First-principles data

## CoMoNiSi3 in R3m, +1.6% biaxial strain parallel to (0001), zero out-of-plane strain
GGA-PBEsol results
average nearest-neighbor distance: 2.361 Å
smallest first-neighbour distance of nickel: 2.352 Å
longest center-to-vertex distance in the Ni coordination polyhedron: 2.509 Å

## thortveitite-type Cd2As2O7 in C2/m, +1.5% biaxial strain in the (001) plane, other dimensions held
HSE06@PBE results
calculated direct band gap: 3.466 eV